DFT results

compound, symmetry, case, method, result
BaVS2O8, No. 148, at 300 K, r2SCAN+U, κ_ph 3.0 W m⁻¹ K⁻¹; isotopically pure κ_ph 3.0 W m⁻¹ K⁻¹; lattice thermal conductivity at a crystallite size of 100 nm 2.3 W m⁻¹ K⁻¹; phonon thermal diffusivity 1.4 mm²/s; volumetric specific heat at constant volume 2.11 MJ/(m³ K); heat-capacity-weighted anharmonic linewidth (% of frequency) 2.2
Hg(OH)F, P212121, at 300 K, r²SCAN, κ_ph 2.2 W m⁻¹ K⁻¹; isotopically pure κ_ph 2.2 W m⁻¹ K⁻¹; lattice thermal conductivity at a crystallite size of 100 nm 1.9 W m⁻¹ K⁻¹; phonon thermal diffusivity 1.0 mm²/s; volumetric specific heat at constant volume 2.23 MJ/(m³ K); heat-capacity-weighted anharmonic linewidth (% of frequency) 5.4
GaOF, No. 92, at 600 K, r²SCAN, κ_ph 4.8 W m⁻¹ K⁻¹; isotopically pure κ_ph 4.8 W m⁻¹ K⁻¹; lattice thermal conductivity at a crystallite size of 100 nm 3.8 W m⁻¹ K⁻¹; phonon thermal diffusivity 1.4 mm²/s; volumetric specific heat at constant volume 3.44 MJ/(m³ K); heat-capacity-weighted anharmonic linewidth (% of frequency) 4.1
HfZnN2, No. 156, at 300 K, r²SCAN, "κ_L,a 9.5 W m⁻¹ K⁻¹; LTC along the b-axis 9.5 W m⁻¹ K⁻¹; phonon thermal conductivity parallel to c 7.0 W m⁻¹ K⁻¹"